Simulation summary

When Al4GeO8 (C2/m) is calculated with DFT (PBEsol), the formation energy is -2.82 eV per atom.
We ran r2SCAN meta-GGA on BiVO4 (P-4m2) (at 10 GPa) and found that its density of states at the Fermi level is 0.328 states/eV per atom.